Simulation summary

Crystal, Space group, System, Theory, Calculated band gap [eV]
NbTa8, I4/mmm, -, OFR2, 0.00
ZrPt2S3Se3, "P3m1, No. 156", -, HSE06+D3, 0.91
Ag2CdSnTeS2Se, "Cm, No. 8", -, HSE06, 0.79
Pd2AgSn, P4/mmm, on the lattice of Pd2CuSn, HSEsol, 0.00
MgTaPd6, "P4/mmm, No. 123", -, OFR2, 0.00
Li3CdIr4Rh4Al4, "P-43m, No. 215", -, r2SCAN, 0.00
C5H7N11O6, "P-1, No. 2", pressure: 1 GPa, DD-r2SCANH, 4.36
Cs2RuCl5Br, I4mm, "+1.5% uniaxial strain along [100], other dimensions held", AM05, 0.00
K2PdS2, "Cmc21, No. 36", -, TPSS, 1.26
Cr3Zn3O8, "R-3m, No. 166", cell parameters taken from Mo3Zn3O8, r2SCAN, 0.00
FeCo2Ni, "I-4m2, No. 119", "+1.6% equibiaxial strain in (001), other strain components zero", HISS, 0.00
Sr3As2, "P-3m1, No. 164", -, HISS, 1.34
CaPdAgPb2, "I-4m2, No. 119", -, HSE06, 0.00
HfSn3S5Te3, "P3m1, No. 156", -, HSE06+D3(BJ), 0.00
Ti3CoPt2Si3, "P3m1, No. 156", +2% equibiaxial strain in (0001), PBEsol, 0.00
Pt2AgS4, "P2/m, No. 10", -, HSE06, 1.08